Simulation summary

Calculations on Al/Sc-terminated Al₃Sc(111) with one Sc atom 2.6 Å below the surface replaced by F (F moves off-site on relaxation) with rev-vdW-DF2 yield a signed vertical distance of F above the clean slab's top atoms of -1.88 Å, an off-centre displacement of the fluorine atom of 1.60 Å, a F–Al NN distance of 1.97 Å, a Bader charge of the fluorine atom of -1.07 e and a largest shift in a host atom's position of 0.18 Å. Calculations on F in place of one N atom 2.4 Å below the N-terminated ε-TaN(10-11) surface with rev-vdW-DF2 (remark: magnetic, but relaxed without spin; metastable, as the impurity lies over 1 eV lower away from the site) yield a signed vertical distance of F above the clean slab's top atoms of -2.43 Å, an off-centre displacement of the fluorine atom of 0.09 Å, a F–Ta NN distance of 2.11 Å, a Bader charge of the fluorine atom of -0.84 e and a largest shift in a host atom's position of 0.28 Å. Calculations on F in place of one Si atom in the top plane of the Ni/Si-terminated NiSi(010) surface (axes b < a < c, F relaxes off the site) with rev-vdW-DF2 (remark: metastable, as the impurity lies lower away from the site) yield a signed vertical distance of F above the clean slab's top atoms of 1.14 Å, an off-centre displacement of the fluorine atom of 1.60 Å, a F–Ni NN distance of 1.93 Å, a Bader charge of the fluorine atom of -0.66 e and a largest shift in a host atom's position of 0.11 Å. Calculations on substitutional F at a top-layer Ru site of Al/Ru-terminated RuAl(110) (F moves off-site on relaxation) with rev-vdW-DF2 yield a signed vertical distance of F above the clean slab's top atoms of 1.32 Å, an off-centre displacement of the fluorine atom of 2.32 Å, a F–Al NN distance of 1.76 Å, a Bader charge of the fluorine atom of -0.84 e and a largest shift in a host atom's position of 0.15 Å.